{"compound": "trigonal FeRhI6 (iron rhodium iodide)", "space_group": "P-31m", "method": "r2SCAN+U+rVV10 shifted to the HSE06 gap", "long-wavelength index of refraction": 2.73, "ε_inf": 7.48, "n at 589 nm": 2.67, "optical birefringence (λ → ∞)": 0.192, "Δn(589 nm)": 0.178, "absorption threshold for vertical transitions at α = 1 μm⁻¹ [eV]": 1.75}
{"compound": "orthorhombic ZnGaON", "space_group": "Pmc2_1", "method": "r2SCAN shifted to the HSE06 gap", "long-wavelength index of refraction": 2.10, "ε_inf": 4.43, "n at 589 nm": 2.20, "optical birefringence (λ → ∞)": 0.028, "Δn(589 nm)": 0.053, "absorption threshold for vertical transitions at α = 1 μm⁻¹ [eV]": 2.71}
{"compound": "SnVI4", "space_group": "C2/m", "method": "r2SCAN+U+rVV10 shifted to the HSE06 gap", "long-wavelength index of refraction": 2.42, "ε_inf": 5.86, "n at 589 nm": 2.62, "optical birefringence (λ → ∞)": 0.164, "Δn(589 nm)": 0.215, "absorption threshold for vertical transitions at α = 1 μm⁻¹ [eV]": 2.70}
{"compound": "RbLiZrSe3", "space_group": "P21/m", "method": "r2SCAN+rVV10 shifted to the HSE06 gap", "long-wavelength index of refraction": 2.49, "ε_inf": 6.18, "n at 589 nm": 3.03, "optical birefringence (λ → ∞)": 0.301, "Δn(589 nm)": 0.959, "absorption threshold for vertical transitions at α = 1 μm⁻¹ [eV]": 2.00}